Simulation summary

TiNb14Al [P4/mmm], neutral Nb vacancy (site 2 of 5), 32-atom cell | DFT-PBEsol | electronic DOS in a window of about ±0.4 eV centered on the Fermi energy: 1.084 states/eV per atom
CaMg8Al4 [#12], neutral Ca-on-Mg antisite defect (CaMg) (14-fold site), 26-atom cell | r²SCAN-L | electronic DOS in a window of about ±0.4 eV centered on the Fermi energy: 0.414 states/eV per atom
LaGaAl3 [#107] | DFT-r2SCAN | electronic DOS in a window of about ±0.4 eV centered on the Fermi energy: 0.443 states/eV per atom
Pt2AgTe3 [P-3m1] | r²SCAN-L | electronic DOS in a window of about ±0.4 eV centered on the Fermi energy: 0.311 states/eV per atom
Co3Ag2Al3 [#5] | DFT-HSE06 | electronic DOS in a window of about ±0.4 eV centered on the Fermi energy: 0.257 states/eV per atom | DOS spin polarization near E_F: -9.60 % | maximum local spin moment: 1.905 μ_B
GdIrIn [#157] | DFT-PBEsol | electronic DOS in a window of about ±0.4 eV centered on the Fermi energy: 0.698 states/eV per atom | DOS spin polarization near E_F: -3.71 % | maximum local spin moment: 6.988 μ_B
Sc3PdAl3Si2 [P31m], As substituting for Si, 1 in 6 | DFT-HSE06 (remark: doubtful: the average over energy may be far from the value at the Fermi level itself, and can even change the other way) | electronic DOS in a window of about ±0.4 eV centered on the Fermi energy: 0.341 states/eV per atom
TaCuAl2 [#123] | TASK | electronic DOS in a window of about ±0.4 eV centered on the Fermi energy: 0.223 states/eV per atom
Sc2Ti2N3 [#2] | DFT-HSE06 | electronic DOS in a window of about ±0.4 eV centered on the Fermi energy: 0.296 states/eV per atom
SrCuBi [#187], Sb atom occupying a Bi lattice site (SbBi), 1 in 8 | SG4 | electronic DOS in a window of about ±0.4 eV centered on the Fermi energy: 0.289 states/eV per atom
Nb2BGe [#194] | DFT-PBEsol (remark: doubtful) | electronic DOS in a window of about ±0.4 eV centered on the Fermi energy: 0.454 states/eV per atom
TaPt2Se5Te [#8] | rVV10 | electronic DOS in a window of about ±0.4 eV centered on the Fermi energy: 0.349 states/eV per atom